With HSE06, we obtain for the iridium interstitial (Ir_i) in diamond cubic silicon (Fd-3m) (charge 0, spin 1/2, about Cs symmetry, nucleus: Ir with 6 Si at 2.33 to 2.44 Å, part of the defect, 2.33 Å from the atom with the most spin) an atomic spin population (Voronoi partitioning) of 0.191 electrons and a Nd↑ − Nd↓ in the atom's PAW sphere of 0.200 electrons.
Calculations on a Ga atom (with a share of the trapped electrons; neighbours O at 1.85, 1.87 and 1.98 Å; nearest metal Ga at 2.60 Å; 1.66 Å from the defect) at an O vacancy (charge 0; the missing O was bonded to 2 Ga and 1 Zn; nearest metals Ga at 1.5 Å, Ga at 1.7 Å, Zn at 2.2 Å, Ga at 3.2 Å and Ga at 3.3 Å) in amorphous Ga-Zn oxide (Ga:Zn = 2:1) with HSE06 on r2SCAN geometries (remark: such values missed their lab check; a learned potential made the glass) yield a C_Q (e²qQ/h) of ⁷¹Ga of 24.4 MHz and a quadrupole asymmetry parameter η of 0.52.
Calculations on the aqueous cleavage of the Nb-N bond of NbO(OH)2-NHNbO(OH)2 (a cluster model of the oxidised surface of a nitride of Nb) by HF (3 further explicit waters, etchant at 1 mol/L, a path on which the metal first binds the new group) with ωB97M-V/SMD//B3LYP-D4 (remark: this method missed its lab check; includes the metal's uptake of water; the metal may hold too few waters; forms with a further bridge, which can be much lower, were left out) yield a Gibbs free energy of association of the separated reactants into the reactant complex at 25 °C of -35.0 kJ mol⁻¹, a Gibbs free energy of the intermediate (bond intact, new non-water ligand on the metal) relative to the separated reactants at 25 °C of -97.5 kJ mol⁻¹, a G(TS2) − G(separated reactants) for Nb–N bond breaking with H transfer at 25 °C of -55.1 kJ mol⁻¹ and a Gibbs free energy of the product complex relative to the separated reactants at 25 °C of -127.0 kJ mol⁻¹.
With rev-vdW-DF2, we obtain for gaseous Zn2(C5H15N2Si)2(Et)2 (C5H15N2Si has SMILES CN(C)[N-][Si](C)(C)C) (from the crystal with space group P-1, 1 formula unit per primitive cell, an ordered model of a disordered crystal) a dipole moment of 0.00 D, a mean Zn-C bond length of 1.971 Å and a mean Zn-N bond length of 2.071 Å.
Calculations on monoclinic copper diphosphide (CuP2) (P21/c) with rev-vdW-DF2 (remark: not checked against measurements) yield a harmonic Gibbs free energy of formation at 200 °C from solid Cu and black phosphorus of -0.127 eV atom⁻¹, a harmonic Gibbs free energy of formation at 300 °C from solid Cu and black phosphorus of -0.126 eV atom⁻¹ and a harmonic Gibbs free energy of formation at 400 °C from solid Cu and black phosphorus of -0.126 eV atom⁻¹.
Calculations on rhombohedral SrCu2Ga (R-3m) with RPBE + Boltzmann transport (remark: the same calculation in r2SCAN missed its lab check) yield a ρa(373 K), phonon-limited of 14.6 μΩ·cm, a c-axis phonon-limited resistivity at 373 K of 96.2 μΩ·cm and an orientationally averaged phonon-limited resistivity at 373 K of 20.4 μΩ·cm.
With PBEsol, we obtain for the layered Ruddlesden-Popper perovskite Sr3Zr2O7 ((001) film at +2% biaxial strain, space group Cmc21) (remark: not checked against measurements) a minimum Γ-point optical phonon wavenumber (24-atom cell, without LO/TO splitting) of 76 cm^-1 and a frequency of the hardest optical Γ mode in the 24-atom cell with no LO-TO correction of 736 cm^-1.
With rev-vdW-DF2, we obtain for the elementary step AlHCl2* + * → AlHCl* + Cl* on Ir(111) (remark: this method missed its lab check) a saddle-point energy with respect to the gaseous reactant of -2.74 eV.
With RPBE ΔSCF on r2SCAN+rVV10 geometries, we obtain for an F atom (in F5W; bonded to W) of the adsorbed product of the step WF6 → WF5* + F* on bare Ru(0001) surface (coverage 0.99 × 10¹⁴ cm⁻²) (remark: its lab check passed, but had no case like this; the product may have lower forms) a F 1s BE (vs. EF, one-point calibration to experiment) of 684.37 eV.
Calculations on Al(CH3CH(CH2)CH3)3 adsorbed on Al-terminated θ-CuAl2(001) precovered with 1.6 acac per nm² (1.83 nm² cell, acac: acetylacetonate) with rev-vdW-DF2 yield a shortest Al_ads–Al_surf distance of 2.63 Å, a shortest C-Al distance (adsorbate C, surface Al) of 2.12 Å, a maximum Al-C bond length within the adsorbate of 2.37 Å, a d_max(C-C) within the adsorbate of 1.55 Å and an adsorbate Al–H bond length of 1.96 Å.
Calculations on the etch step (*N)3SiF + HF(g) → (*N)2SiF2 + *NH (HF breaking the Si-N back bond, with a neighbouring group of the surface as the proton's relay) on amorphous Si3N4 substrate covered with NH2 at 4.3 per nm² and NH at 4.3 per nm² (1.16 nm² slab cell, reaction at the Si with starting bonds of 1.61 Å to F and 1.74, 1.74 and 1.75 Å to N, of which the 1.74 Å one is cleaved) with r2SCAN+rVV10 (remark: one patch of a glass that a learned potential made; one site of one small amorphous model; the surface is metastable, as it has a lower form) yield a theoretical initial thin-slab band gap including surface states of 3.86 eV.
Calculations on individual W atom on a substrate-free, vacancy-free h-BN single layer with r2SCAN+rVV10 (remark: not checked against measurements; assumes that the spin changes freely) yield a through-sheet diffusion barrier from where the atom lands of 4.38 eV.
With HSE06 on r2SCAN+rVV10 geometries, we obtain for α-PbO2-type TiO2 with 2 V for Ti and 2 N for O in 8 formula units (lowest arrangement found, stress-free, space group P21) (remark: not checked against measurements; the α-PbO2-type cell's phonons weren't tested) a theoretical band gap of 2.93 eV.
With r2SCAN+rVV10, we obtain for tetrakis(dimethylamido)molybdenum adsorbed on a full inhibitor layer of aniline (bound by aniline → C6H6N* + ½ H2; 2.6 per nm²) on pristine Mo(110) (A = 1.54 nm² per cell) (remark: not checked against measurements) a molecular adsorption energy, E(surface + molecule) − E(surface) − E(molecule) of -0.76 eV.
Calculations on a free-standing (110) film of 8 cation layers cut from monoclinic (P21/c) ZrO2 (with 4 H2O taken up on each face per 39 Å² cell) with r2SCAN+rVV10 (remark: not checked against measurements) yield an E_rel w.r.t. monoclinic P21/c bulk and H2O(g) at 0 K of -191.6 meV per cation.
Calculations on an O atom (neighbours Zn at 1.95 Å (which has 3 O), Zn at 1.98 Å (4 O), In at 2.15 Å (6 O), In at 2.34 Å (6 O); 2.83 Å from the defect) at an O vacancy holding one H (charge 0; as H on metal; the missing O was bonded to 1 In, 1 Ga and 1 Zn; nearest metals In at 1.9 Å, Zn at 2.0 Å, Ga at 2.3 Å, In at 2.8 Å and In at 3.5 Å) in amorphous InGaZnO4 (a-InGaZnO4) with HSE06 on r2SCAN geometries (remark: a learned potential made the glass; it may ionize in a larger cell; this form is never the stable one in HSE06) yield an atomic s spin population ρs in the PAW sphere of 0.006 electrons and a p-orbital spin population in the atom's PAW sphere of 0.046 electrons.
Calculations on a Ga atom (bonded to 4 O; 3.51 Å from the defect) at an O vacancy holding one H (charge -1; as H on metal; the missing O was bonded to 2 In and 1 Ga; nearest metals Ga at 1.7 Å, In at 2.3 Å, In at 2.4 Å, Ga at 3.1 Å and In at 3.2 Å) in amorphous In-Ga oxide (In:Ga = 1:1) with r2SCAN (remark: not checked against measurements; a learned potential made the glass; metals trap two of the electrons, and in HSE06 such forms are almost never as stable as charge +1; without the cell's charged background, about 0.2 eV higher per unit of positive charge; with the core hole its sign may differ) yield a Ga 1s BE shift (initial state only) vs. mean Ga BE of the defect-free film of 0.02 eV and an initial-state chemical shift of the Ga 1s XPS binding energy from the same atom's defect-free value of 0.06 eV.
Calculations on PF3 on the (211) surface of rhodium with rev-vdW-DF2 yield a shortest P-Rh distance (adsorbate P, surface Rh) of 2.15 Å and an adsorbate F–P bond length of 1.58 Å.
Calculations on a surface Ni atom (bonded to 5 Si, and to Zr of the adsorbate; 1.3 Å below the adsorbate-free surface's top heavy atom) beside intact adsorbed ZrCl4 on bare Pnma-NiSi(010) (shortest cell edge along b) (coverage 0.89 × 10¹⁴ cm⁻²) with RPBE ΔSCF on r2SCAN+rVV10 geometries (remark: its lab check passed, but had no case like this; the thin slab distorts; the surface is metastable, as it has a lower form; its calibration, in a metal, may not carry over; a bond of the surface opens) yield a Ni 2p3/2 BE (vs. EF, one-point calibration to experiment) of 853.21 eV.
Calculations on a free-standing (101)-oriented film of polar orthorhombic HfO2 (Pmn21, 2 cation layers thick) (indexed with a = 3.4 Å, b = 5.1 Å, c = 3.8 Å, no adsorbates, positive and negative faces defined by the polarization of the unrelaxed slab) with LDA on r2SCAN+rVV10 geometries (remark: not checked against measurements) yield a relative energy of the parent bulk polymorph, referenced to bulk monoclinic P21/c of 101.0 meV per cation.
With LC-ωPBE-D3(BJ)/SMD//B3LYP-D4, we obtain for Si-O bond breaking by HF2⁻ (aqueous, SiO_xN_y cluster model Si(NHSiH3)(OSiH3)(OH)-OSiH3) (3 additional explicit water molecules, 1 M etchant, associative mechanism) (remark: this method missed its lab check; the change with temperature is unreliable) a lg(k/s⁻¹) per bond from Eyring theory at 80 °C and c(etchant) = 1 mol/L of 3.7.
Calculations on the formation of the AlH⁺/H⁻ ion pair in electron collisions with free AlH2 molecules with B2GP-PLYP-D3(BJ)//ωB97X-D3(BJ) (remark: not checked against measurements) yield a thermodynamic threshold (T = 0 K) of 9.64 eV.
With RPBE on rescaled r2SCAN geometries, we obtain for carbon hopping between interstitial positions in orthorhombic titanium monosilicide (TiSi) (Pnma) (remark: not checked against measurements; reaching this path from the most stable site may cost more) a classical migration barrier in the [010] direction (no zero-point correction) of 1.42 eV and an Em along [010] (incl. r2SCAN ZPE) of 1.41 eV.
With rev-vdW-DF2, we obtain for TaCp(CO)4 adsorbed on Al-terminated Al3Ta(110) (remark: this method missed its lab check) an Ead (negative = bound) of -0.85 eV and a reaction energy to form it from solid tantalum and gaseous CH4, H2O and H2 of 12.12 eV.
Calculations on the reaction O-H* + RuO4 → O-RuO3(OH)* at a full inhibitor layer of butyl(dimethylamino)dimethylsilane (bound by SiMe2(nBu)(NMe2) + H* → SiC6H15* + C2H7N; 2.1 per nm²), less one molecule per cell, on amorphous SiO2 with 4.1 OH per nm² (1.45 nm² cell) with HSE06-D3(BJ)//r2SCAN+rVV10 (remark: not checked against measurements; one patch of a glass that a learned potential made; the slab has a lower form) yield an ETS relative to the separated reactants of 1.15 eV, an activation energy Ea referenced to the adsorbed state of 1.72 eV and an increase in TS energy caused by the inhibitor, relative to the uninhibited surface, each at its best site of 0.34 eV.
Calculations on the gas-phase dissociative electron attachment e⁻ + Si(vinyl) → Si + C2H3⁻ with B2GP-PLYP-D3(BJ)//ωB97X-D3(BJ) (remark: not checked against measurements) yield a thermodynamic threshold (T = 0 K) of 2.81 eV.
With LDA, we obtain for iron-doped tetragonal Hf0.5Zr0.5O2 (space group P42/nmc) with Fe on 18.8% of its cation sites and compensating vacancies on 4.69% of its O sites (fully relaxed Hf13Zr13Fe6O61 supercell, one special quasi-random structure) (remark: not checked against measurements) a minimum pseudocubic lattice parameter of 5.010 Å, a length of the middle pseudocubic axis of 5.021 Å and a maximum pseudocubic lattice parameter of 5.078 Å.
Calculations on the dissociation of SnH2F into SnHF and H in the gas phase with PBE0-D3(BJ)//ωB97X-D3(BJ) (remark: not checked against measurements) yield a 0 K bond dissociation energy of 1.53 eV.
Calculations on a surface Al atom (bonded to 4 N; 1.8 Å below the surface's top heavy atom; one of 12 alike) of AlN(0001) surface with 3/4 of the topmost Al atoms terminated by NH2 and the remaining 1/4 by NH3 with PBEsol ΔSCF on r2SCAN+rVV10 geometries (remark: its lab check passed, but had no case like this; the slab has an unscreened polarization field; its calibration, in a metal, may not carry over) yield an EB(Al 2p3/2) (E_vac = 0, calibrated to one experimental line) of 76.93 eV.
Calculations on F-doped amorphous In-Zn-O (one F_O, In:Zn = 1:5) (O site with initial bond lengths O–Zn 1.96, 1.98, 2.00 Å and O–In 2.23 Å, Fermi level at the CBM, chemical potentials from ½F2 and ½O2) with HSE06 (relaxed in HSE06) (remark: a learned potential made the glass; not checked against measurements; one site in one model) yield an E_f (q = +1) of -0.95 eV and an E_f (q = -1) of 1.18 eV.
With transition-state theory on rev-vdW-DF2//r2SCAN+rVV10, we obtain for acetylacetone (enol) adsorbed on a-WO3 with 4.1 OH/nm² (W native oxide model) (1.46 nm² supercell, gas pressure 10 Pa) (remark: not checked against measurements; one patch of a glass that a learned potential made) a log10 of the equilibrium fractional coverage by the intact molecule at 250 °C, ignoring reactions of -6.9.
Calculations on an inhibitor layer of butylphosphonic acid (bound by BuPO3H2 + OH* → PC4H10O3* + H2O) on OH-terminated amorphous TiO2 (4.1 OH nm⁻²) (A = 1.46 nm² per cell) with optB88-vdW//r2SCAN+rVV10 (remark: r2SCAN+rVV10 missed its lab check on layers' densities and losses; one patch of a glass that a learned potential made) yield a number of molecules per unit area at saturation (until sites run out or further molecules gain over 1.1 eV less than the first) of 3.4 molecules per nm².